Computed values

| compound | space group | theory | mass per unit volume [g cm⁻³] | ΔE vs. competing phases [meV atom⁻¹] | E$_{coh}$ [eV atom⁻¹] |
|---|---|---|---|---|---|
| CuPd2F6 | P21/c | r2SCAN | 5.48 | 6 | 3.48 |